Calculated properties

DFT (PBEsol) predicts that ordered CsKTe0.25Se0.75 (space group I4mm, no. 107) has a calculated energy band gap of 2.01 eV.
optPBE-vdW gives the Al_Si defect in Mg3Si2 (space group P4/mbm, no. 127) (substituted fraction x = 1/16) (remark: doubtful: it includes the strain energy of another functional's geometry) a ΔE_sub of 0.25 eV.
r2SCAN meta-GGA predicts that CdSe2TeZn2 (11-20) (space group P3m1, no. 156) (4.2 Å slab) has an ionization potential of 5.91 eV.
SOGGA gives AlFeLa2O6 (100) (space group I4/m, no. 87) (5.4 Å slab) (remark: not the ground state) a net magnetic moment μ of 0.50 μB/atom.
WC predicts that a neutral F vacancy (4-fold site) in Rb2NaNbOF5 (space group I4mm) (30-atom cell, from the pure elements) (remark: doubtful: it includes the strain energy of another functional's geometry) has an E_form of 6.21 eV.
When undoped GaN (P63mc) is measured, the band gap is 3.42 eV (direct). HSE06 hybrid DFT predicts that the Co_Ga defect in NaCl-type gallium(III) nitride (with 6.25% cobalt) has a calculated widest gap in the density of states around E_F of 2.095 eV and a calculated gap between the highest occupied and lowest unoccupied levels of 2.095 eV.
PBEsol+DMFT gives CCr2Sc2Si2 (100) (space group C2/m, no. 12) (4.2 Å slab) a largest persistent d-electron local moment in the paramagnet of 3.611 μB and a maximum short-time (τ = 0) d-shell moment of 3.823 μB.
r2SCAN meta-GGA gives the In_Mg defect (14-fold site) in AuCuMg4Rh2 (space group R-3m, no. 166) (substituted fraction x = 1/16) (remark: doubtful) a ΔE_sub of -0.03 eV.
r2SCAN+SOC gives the La_Y^× defect in BC2LaY (space group I4mm, no. 107) (periodic cell with 25 atoms) a DOS near E_F (about ±0.4 eV) of 0.261 states/eV per atom.
DFT (PBEsol) predicts that the (001) surface of Cr6Rh5Pt (space group Immm) (16.7 Å film) (remark: doubtful) has a calculated energy band gap of 0.00 eV.
rev-vdW-DF2 predicts that the Zn_Pd^× defect in LaMgPd2Zn (space group I-4m2, no. 119) (periodic cell with 25 atoms) has a DOS near E_F (about ±0.4 eV) of 0.518 states/eV per atom.
r2SCANh predicts that the Sn_Si defect in K2NiF4-type C2S (substituted fraction x = 1/9) has a calculated widest gap in the density of states around E_F of 5.839 eV and a calculated gap between the highest occupied and lowest unoccupied levels of 5.839 eV.
TM predicts that Si2C (space group I-4m2) has a DOS near E_F (about ±0.4 eV) of 0.147 states/eV per atom.
TM predicts that a 2D form of Ni5Se2Sn (space group I4/mmm, no. 139) (thickness of 2 layers) has a calculated energy band gap of 0.00 eV.
r2SCAN-L gives a neutral Pd vacancy in YPd3Se4 (space group Pm-3n) (32-atom cell, from the pure elements) (remark: doubtful: it includes the strain energy of another functional's geometry) an E_form of 0.23 eV.
DFT (PBEsol) gives the Vac_Sr^× defect in PPt3Sr (space group C2/m, no. 12) (30-atom supercell, elemental reference states) an E_form of 4.00 eV.
DFT (PBEsol) predicts that Ni substituting for Nb (6-fold site) in Nb3Si2 (space group P4/mbm) (1 in 18) has a DOS near E_F (about ±0.4 eV) of 0.519 states/eV per atom.
r2SCAN meta-GGA predicts that the Vac_Sb^× defect in BaBiSbZn (space group C2/m, no. 12) (32-atom supercell, elemental reference states) has an E_form of 2.24 eV.
r2SCAN+SOC gives CuNb2Si2 (space group Immm, no. 71) a formation energy per atom of -0.55 eV per atom.
DFT-LDA gives CuNiPd4Sn2 (space group Pmmm, no. 47) (remark: doubtful: it includes the strain energy of another functional's geometry) a formation energy per atom of -0.34 eV per atom.
HSE06 hybrid DFT predicts that B2GaN3 (space group Amm2, no. 38) has a directionally averaged hole effective mass (harmonic mean) of 1.907 mₑ.
HSE06 hybrid DFT gives Ru2In3Pb (space group Fmmm) a formation energy per atom of -0.03 eV per atom.
DFT (PBEsol) predicts that CrO6ScSr3 (space group R-3c, no. 167) (remark: not the ground state) has a formation energy per atom of -2.92 eV per atom.
mBEEF gives the Vac_Cu^× defect in Cu3Pd (space group P63/mmc, no. 194) (periodic cell with 24 atoms) (remark: doubtful) a DOS near E_F (about ±0.4 eV) of 0.344 states/eV per atom.
r2SCAN+D4 predicts that barium orthosilicate (010) (space group P21/m, no. 11) (8.5 Å slab) has an E_vac − E_CBM of 1.39 eV.
PET-OMat-S (machine-learned potential) predicts that MnNi3 (100) (space group I4/mmm, no. 139) (7.0 Å slab) (remark: not the ground state) has a surface energy σ of 2.29 J m-2.
EAM (force field) predicts that Ag2Pd3Pt (space group P21/m, no. 11) has a Voigt–Reuss–Hill shear modulus of 47.39 GPa, a polycrystalline Young's modulus (Hill) of 130.2 GPa, a ν_VRH of 0.373, a longitudinal wave velocity of the polycrystalline aggregate of 4.205 km/s, a polycrystalline shear wave velocity of 1.889 km/s and a Debye temperature Θ_D from the average sound velocity of 256.0 K.
HSE06 hybrid DFT gives the In_Zn defect (site 1 of 5) in CdSSe5Zn5 (space group P3m1, no. 156) (substituted fraction x = 1/15) (remark: doubtful: it includes the strain energy of another functional's geometry) a ΔE_sub of 1.71 eV.
r2SCAN+rVV10 gives the Pb_Si defect (site 1 of 3) in Ru6Si5Zn (space group C2/m, no. 12) (substituted fraction x = 1/10) a ΔE_sub of 3.81 eV.
HSEsol gives Sn2SrZn2 (100) (space group P21/m, no. 11) (4.7 Å slab) an E_vac − E_F of 3.85 eV.
PBEsol+DMFT gives the Sn_Cr defect in potassium chromium disulfide (space group R3m, no. 160) (substituted fraction x = 1/7) a largest persistent d-electron local moment in the paramagnet of 3.127 μB and a maximum short-time (τ = 0) d-shell moment of 3.335 μB.
r2SCAN meta-GGA predicts that the Zr_Sr defect in CaGeSr (space group P31m, no. 157) (substituted fraction x = 1/9) has a lattice parameter a of 8.075 Å, a unit cell dimension c of 4.771 Å, a ⟨d_NN⟩ (dopant site, 15-fold coordination) of 3.645 Å and a change in average atomic volume of -2.765 %.